First-principles data

Task: estimate the DFT (r2SCAN) result for the tetragonal AgBS$_{2}$ (103) surface (I-42d) (Ag termination above S, from the bulk band edges).
Answer: ionization potential (IP) 5.7 eV

Q: What does r²SCAN with HSE06 band edges give for substitutional Cr on the Zr site ($\mathrm{Cr_{Zr}}$) in ferroelectric orthorhombic ZrO$_{2}$?
A: The trap level E$_{t}$ − E$_{v}$ (−/2−) is 4.44 eV and the trap depth E$_{c}$ − E$_{t}$ (−/2−) is 1.06 eV.

Q: What does DFT (r2SCAN) give for a dilute Ru solute in LaRh3Si2 (Imma) (remark: it replaces Rh)?
A: The solution energy at the solubility limit is 0.02 eV and the volume change is 0.0 Å³ per solute atom.

Q: What does r²SCAN+rVV10 give for rhombohedral YInTeS (R3m)?
A: The vacuum level shift ΔE$_{vac}$ across the layer is 1.39 eV, the monolayer thickness between outermost atomic centers is 5.14 Å, the strain ε of the layer when freed from the bulk is -0.3 %, the stacking period per layer in the parent crystal is 7.81 Å and the closest interlayer contact distance is 3.52 Å.

Q: What does r²SCAN with HSE06 band edges give for substitutional Sn on the Si site ($\mathrm{Sn_{Si}}$) in sinoite (Si$_{2}$ON$_{2}$)?
A: The number of unpaired electrons in the +1 charge state is 1, the number of unpaired electrons in the 0 charge state is 0.00 and the number of unpaired electrons in the -2 charge state is 0.00.

Task: estimate the hybrid DFT (HSE06) result for the N–Cl complex ($\mathrm{N_{Se}}$–$\mathrm{Cl_{Se}}$) in ZnSe (remark: shallow levels aren't counted).
Answer: charge state stable across the entire band gap 0 e

Task: estimate the r²SCAN+U result for a random alloy of Ca0.4Sr0.6Ni4O8 (R-3m).
Answer: average magnitude of the local Ni spin moment (atomic spheres) 0.43 Bohr magnetons

Task: estimate the DFT (r2SCAN) result for the hexagonal CaNi$_{2}$Si (0001) surface (P6$_{3}$/mmc) (Ca termination above Ni).
Answer: workfunction 3.3 eV

Task: estimate the DFT (r2SCAN) result for the tetragonal TiTaMoGa (101) surface (P4mm) (Mo termination above Ta).
Answer: workfunction 4.0 eV

Task: estimate the DFT (r2SCAN) result for a neutral O-site vacancy ($\mathrm{V_{O}}$) in orthorhombic La$_{2}$Cu$_{2}$O$_{5}$ (Pbam) (4g site at (0.21, 0.4, 0), under O-rich conditions).
Answer: defect formation energy without geometry optimisation 3.63 eV and change in total magnetic moment 0.0 Bohr magnetons

Task: estimate the hybrid DFT (HSE06) result for N on O's site next to interstitial H in anatase TiO2 (I41/amd) (remark: N_O–H_i(+6) may not be converged).
Answer: metastable trap level E$_{t}$ − E$_{v}$ (7+/6+) 0.81 eV, metastable trap depth E$_{c}$ − E$_{t}$ (7+/6+) 2.83 eV, metastable trap level E$_{t}$ − E$_{v}$ (6+/5+) 2.29 eV and metastable trap depth E$_{c}$ − E$_{t}$ (6+/5+) 1.36 eV

Q: What does DFT (r2SCAN) give for the tetragonal Ta$_{9}$NbO$_{25}$ (100) surface (I-4) (a half layer of O termination above TaO, from the bulk band edges)?
A: The ionization potential (IP) is 7.7 eV.

Q: What does hybrid DFT (HSE06) give for the Zn–Ta complex ($\mathrm{Zn_{Sn}}$–$\mathrm{Ta_{Sn}}$) in tetragonal rutile SnO$_{2}$?
A: The trap level E$_{t}$ − E$_{v}$ (+/0) is 0.43 eV, the trap depth E$_{c}$ − E$_{t}$ (+/0) is 2.41 eV, the trap level E$_{t}$ − E$_{v}$ (0/−) is 0.90 eV and the trap depth E$_{c}$ − E$_{t}$ (0/−) is 1.95 eV.

Task: estimate the r²SCAN with HSE06 band edges result for aluminum on the silicon site (Al_Si) in pabstite (SnBaSi3O9) (remark: further charges may be stable).
Answer: ZPL energy for electron capture by the 0 charge state 3.86 eV, relaxation energy for electron capture in charge state 0 1.34 eV, mean phonon energy ħω for electron capture at q = 0 63 meV, lower limit of the Huang-Rhys parameter for electron capture at q = 0 21.2, classical electron capture barrier for charge state 0 1.18 eV and PL peak position for radiative electron capture by the 0 charge state 2.52 eV

Q: What does hybrid DFT (HSE06) give for a H interstitial defect ($\mathrm{H_{i}}$) in beta-SnS (Cmcm) (remark: By its imaginary polar vibration the perfect crystal would distort at 0 K, and these numbers are for the undistorted form)?
A: The trap level E$_{t}$ − E$_{v}$ (+/0) is 0.56 eV and the trap depth E$_{c}$ − E$_{t}$ (+/0) is 0.00 eV.

Q: What does DFT (r2SCAN) give for the tetragonal BaCrS$_{2}$ (101) surface (P4/nmm) (Ba termination above S)?
A: The surface energy per unit area is 0.7 J m-2.

Task: estimate the DFT (r2SCAN) result for the (10-1) surface of X2-Y2SiO5 (C2/c) (ending in O over O and Y).
Answer: surface energy per unit area 1.1 J m-2

Q: What does DFT (r2SCAN) give for the tetragonal LaRuGe$_{3}$ (100) surface (I4mm) (LaRuGe$_{3}$ termination above LaRuGe$_{3}$)?
A: The surface energy per unit area is 1.2 J m-2.

Task: estimate the DFT (r2SCAN) result for the (11-21) surface of ScCo3Si2 (P6/mmm) (ending in half a plane of Co over ScCo2Si2).
Answer: workfunction 4.8 eV

Q: What does r²SCAN+rVV10 with HSE06 band edges give for a Zn-site vacancy ($\mathrm{V_{Zn}}$) in orthorhombic CsTbZnSe$_{3}$ (Cmcm)?
A: The number of unpaired electrons in the +2 charge state is 0.00, the number of unpaired electrons in the 0 charge state is 0.00, the number of unpaired electrons in the -1 charge state is 1 and the number of unpaired electrons in the -2 charge state is 0.00.

Q: What does r²SCAN with HSE06 band edges give for Al on Si's site in Ga4SiO8 (C2/m) (remark: further charges may be stable)?
A: The emission FWHM at 300 K for electron capture in charge state 0 is 0.75 eV.

Task: estimate the r²SCAN with HSE06 band edges result for a K-site vacancy ($\mathrm{V_{K}}$) in orthorhombic KSc$_{2}$F$_{7}$ (Cmmm) (remark: further charges may be stable).
Answer: trap level E$_{t}$ − E$_{v}$ (0/−) 2.54 eV and trap depth E$_{c}$ − E$_{t}$ (0/−) 5.80 eV

Q: What does hybrid DFT (HSE06) give for He migration by the interstitial mechanism in MgO (Fm-3m) (rock-salt, charge 0)?
A: The 3D migration barrier is 0.75 eV.

Q: What does DFT (r2SCAN) give for the orthorhombic ScVPt$_{2}$Sn$_{2}$ (010) surface (Pmn2$_{1}$) (VPtSn termination above Pt)?
A: The mean in-plane tensile surface stress is -0.4 N/m.